Computed values

BaZn(CN2)2 (space group Pbca, no. 61), T/K = 300 by r2SCAN → phonon frequency below which 50% of the heat is carried for a grain size of 100 nm 41 cm^-1
La2Cr2Ge2N (space group C2/m) by r2SCAN + SOC → Cr orbital moment for magnetization along [−0.30 0 1] -0.024 μ_B
ThCr2Si2-type RbCo2Se2 (space group I4/mmm, no. 139) by r2SCAN shifted to the HSE06 gap → zero-frequency electronic refractive index 2.84, high-frequency relative permittivity 8.15, 589 nm refractive index 3.64, birefringence in the long-wavelength limit 0.686, birefringence (λ = 589 nm) 2.011, direct absorption edge (α = 1 μm⁻¹) 1.42 eV
GaSe/Bi2Te2S vdW heterojunction by HSE06 with a spin-orbit shift → calculated bandgap of the bottom layer 0.576 eV, calculated bandgap of the top layer 2.983 eV
AuSn2Sb2 (space group Pbam, no. 55) by r2SCAN+rVV10 → principal component of the electric field gradient at the gold site -6.02 ×10²¹ V/m², Au quadrupolar asymmetry parameter η_Q 0.71, unsigned quadrupole coupling constant (QCC) of Au 79.6 MHz, highest Au NQR frequency 43.0 MHz
erbium pyrogermanate (Er2Ge2O7), Ge_i defect by r2SCAN with HSE06 band edges (remark: further charges may be stable) → classical NMP barrier (e⁻ capture, initial charge state +4) 0.27 eV
LaMnInS3 (space group P21/m) by r2SCAN + SOC → Mn orbital moment for magnetization along [1 0 −0.14] 0.007 μ_B, orbital magnetic moment of manganese with spins along the b axis 0.007 μ_B
KCo2Se2 (space group I4/mmm, no. 139) by r2SCAN shifted to the HSE06 gap → calculated absorption onset energy minus bandgap 0.11 eV, direct absorption edge (α = 10 μm⁻¹) 1.77 eV, direct optical absorption coefficient α at λ = 589 nm 31 per μm, ideal solar conversion efficiency of a 0.5 micron thick PV cell without phonon-assisted absorption 28.2 %
K3SrAc2O6 (space group C2/m, no. 12) by r2SCAN → spin-wave exchange stiffness D 269 meV Å², exchange stiffness constant A_ex 0.46 pJ/m
FeAs4 (space group C222_1, no. 20), V_As defect, Wyckoff site 8c, atomic coordinates 0.22, 0.48, 0.7 by r2SCAN with HSE06 band edges → number of unpaired electrons (q = +1) 2, number of unpaired electrons (q = -3) 2
K2PtTe2 (space group Immm, no. 71), holes by HSE06 + SOC → (S²σ/τ)_max at T = 300 K 13 ×10¹⁰ W/(m K² s), (S²σ/τ)_max at T = 600 K 29 ×10¹⁰ W/(m K² s), (S²σ/τ)_max at T = 900 K 54 ×10¹⁰ W/(m K² s)
In2Sn3S7 (space group P2_1/m, no. 11) by r2SCAN + SOC (remark: The undoped crystal's own electrons and holes change the coefficient by 10 μV/K or more up to 10¹⁸ per cm³ at 600 K and up to 10¹⁹ at 900 K, and the second set's often at heavier doping and lower temperature too. Those values hang on the gap, and on giving electrons and holes the same relaxation time. r2SCAN usually makes a gap too narrow. HSE06 gives these bands a gap of 1.02 eV) → σ/τ at zero doping and T = 300 K 4.9e-06 ×10¹⁸ per Ω m s
Th3Pt (space group Cmcm, no. 63) by r2SCAN → principal component of the electric field gradient at the platinum site 29.5 ×10²¹ V/m², Pt quadrupolar asymmetry parameter η_Q 0.28
Li2IrO3 (space group C2/c, no. 15) by r2SCAN → E_coh (SOC) 4.58 eV/atom
Fe2SiO4 (space group R-3, no. 148), T/K = 600 by r2SCAN+U → median phonon MFP for thermal transport 11 nm, median velocity of the phonons responsible for heat conduction 3.7 km/s, τ_median of heat-conducting phonons 2.7 ps
TaNi2Ir (space group Amm2) by r2SCAN → principal component of the electric field gradient at the iridium site 17.3 ×10²¹ V/m², Ir quadrupolar asymmetry parameter η_Q 0.09, unsigned quadrupole coupling constant (QCC) of Ir 342 MHz, highest Ir NQR frequency 171 MHz